Calculated properties

HfIrGa (space group Pnma) by DFT (r2SCAN) → number of electrons in occupied 5d states per Hf atom 2.9, centroid of the occupied Hf 5d PDOS (EF = 0) -3.06 eV, number of electrons in occupied 5d states per Ir atom 8.0, centroid of the occupied Ir 5d PDOS (EF = 0) -3.33 eV, number of electrons in occupied 4s states per Ga atom 1.1, centroid of the occupied Ga 4s PDOS (EF = 0) -7.58 eV
PtAl4B (space group I41/amd) by DFT (r2SCAN) → number of electrons in occupied 5d states per Pt atom 9.0, centroid of the occupied Pt 5d PDOS (EF = 0) -4.98 eV, number of electrons in occupied 3p states per Al atom 1.9, centroid of the occupied Al 3p PDOS (EF = 0) -4.52 eV, number of electrons in occupied 2p states per B atom 2.9, centroid of the occupied B 2p PDOS (EF = 0) -3.81 eV